First-principles data

Task: estimate the DFT-PBEsol result for ordered In0.25Al0.75P0.5As0.5 in R3m (at 2 GPa).
Answer: theoretical smallest valence-to-conduction band gap at the same k-point 1.802 eV

Q: What does PET-OMat-S (machine-learned potential) give for GaBP2 in P3m1 (-0.8% biaxial strain in the (0001) plane)?
A: The V/N is 15.8 Å³ per atom.